DFT results

| Compound | Space group | Case | Method | Mean outward shift of the defect site's first shell of neighbours [Å] | Largest shift of a host atom [Å] |
|---|---|---|---|---|---|
| W2Mo2S7Se | Pm, monoclinic | neutral Se antisite on the S site (Se(S)) (site 6 of 7), 24 atoms per supercell | PBE+D3(BJ) | 0.028 | 0.031 |
| Mg4MnO5 | R-3m, rhombohedral | neutral vacancy on the O sublattice (V(O)) (site 2 of 3), 40 atoms per supercell | DFT (PBE) | -0.007 | 0.059 |
| ordered PdTe0.5Se1.5 | Pc, monoclinic | neutral vacancy on the Pd sublattice (V(Pd)) (next to 4 Se and 2 Te), 24 atoms per supercell | rev-vdW-DF2 | -0.024 | 0.106 |
| WMoGe2Si2 | Cmmm, orthorhombic | neutral vacancy on the W sublattice (V(W)), 36 atoms per supercell | DFT (r2SCAN) | -0.044 | 0.080 |
| InGaAsSb | P3m1, trigonal | neutral vacancy on the Ga sublattice (V(Ga)) (next to 4 As), 32 atoms per supercell | DFT (PBE) | -0.112 | 0.510 |
| TaW2 | Fmmm, orthorhombic | neutral Ta antisite on the W site (Ta(W)), 36 atoms per supercell | DFT (r2SCAN) | 0.012 | 0.024 |
| Ge6S2SeTe3 | P1, triclinic | neutral vacancy on the S sublattice (V(S)) (site 1 of 2), 24 atoms per supercell | DFT (PBEsol) | -0.042 | 0.756 |
| ordered Si0.5Ge0.5O2 | P1, triclinic | neutral vacancy on the Si sublattice (V(Si)) (site 2 of 2), 24 atoms per supercell | DFT (PBEsol) | -0.251 | 0.382 |
| YSc2InN4 | I4/mmm, tetragonal | neutral vacancy on the N sublattice (V(N)) (next to 1 In, 4 Sc and 1 Y), 32 atoms per supercell | DFT (r2SCAN) | 0.052 | 0.210 |
| 2H ε-gallium(II) selenide | - | neutral vacancy on the Ga sublattice (V(Ga)) (site 2 of 2), 32-atom supercell at -0.75% (0001) epitaxial strain | PBE+D3(BJ) | -0.469 | 0.900 |
| HgZn5Se6 | Pm, monoclinic | neutral vacancy on the Se sublattice (V(Se)) (site 3 of 6), 24 atoms per supercell | DFT (r2SCAN) | -0.172 | 0.960 |
| BAl5N6 | R3 | neutral N vacancy (site 4 of 4), 48-atom cell | DFT (PBE) | -0.056 | 0.106 |